First-principles data

r²SCAN gives Ag2RhCu (space group P4mm) a formation energy of 0.14 eV per atom.

PET-OMat-S (machine-learned potential) predicts that ordered P2Se0.5Te2.5 (space group C2/m) has a formation energy of 0.17 eV per atom.

LDA+SOC predicts that ZrAuCuIn (space group F-43m) has a formation energy of -0.39 eV per atom.

PET-OMat-S (machine-learned potential) predicts that CdAg2ZrS4 (space group I-4) has a bulk modulus of 52 GPa.

r²SCAN gives Sr2BiSb2 (space group Immm) a density of states within about 0.2 eV of the Fermi level of 0.397 states/eV per atom.

SevenNet-0 (machine-learned potential) predicts that AgZnVO4 (space group I-4) (under biaxial strain of -0.8% in the (100) plane) has a lowest optical phonon at the zone centre (negative if imaginary) of 51.40 cm⁻¹.

r2SCAN+rVV10 gives Pb3SnSe3Te (space group R3m) a volume of 29.7 Å³ per atom.

BLYP+SOC predicts that SrMgAu2Si2 (space group P-3m1) has a density of states within about 0.2 eV of the Fermi level of 0.375 states/eV per atom.